Computed values

[r²SCAN+U] CaFeP₂O₇ in P2₁/c, #14: net magnetic moment = 0.00 μB/atom
[DFT-r2SCAN] MgFe₂Pd₉ in P4/mmm, #123: net magnetic moment = 0.76 μB/atom
[r²SCAN+rVV10] Rb3Ce2ScTe6 in C2/m: net magnetic moment = 0.00 μB/atom
[r²SCAN+U+rVV10] Cs₂CaMnBr₆ in P-3m1, #164: net magnetic moment = 0.00 μB/atom
[r²SCAN+rVV10] YTc₂O₈ in P-3m1, #164: net magnetic moment = 0.09 μB/atom
[DFT-r2SCAN] Mg₂Ru₂Ge in P4/mbm, #127: net magnetic moment = 0.12 μB/atom
[DFT-r2SCAN] NbVPt₆ in P4/mmm, #123: net magnetic moment = 0.27 μB/atom
[DFT-r2SCAN] Fe2Rh3Ir5 in C2/m: net magnetic moment = 0.00 μB/atom
[DFT-r2SCAN] Y₃Zn in Cmcm, #63: net magnetic moment = 0.00 μB/atom
[DFT-r2SCAN] Ti₂VIr₅ in Pbam, #55: net magnetic moment = 0.00 μB/atom
[r²SCAN+rVV10] C7H8ClCuN3O2 in P-1: net magnetic moment = 0.00 μB/atom
[DFT-r2SCAN] Fe₇Al₃H₂ in Cmmm, #65: net magnetic moment = 1.42 μB/atom